First-principles data

RPBE//rev-vdW-DF2 predicts that the MoSi2(10-11) surface reaction MoOCl* → MoO* + Cl* (hexagonal crystal structure, Si-terminated slab) (remark: this method puts whole depositions too far uphill) has an energy change of the surface reaction, each species adsorbed on its own of 0.32 eV.

rev-vdW-DF2 gives the reaction Ru(C2H5)* + O* → Ru(CH3CH)* + OH* on the Ru(10-15) surface (remark: this method puts whole depositions too far uphill) an energy change of the surface reaction, each species adsorbed on its own of 0.12 eV.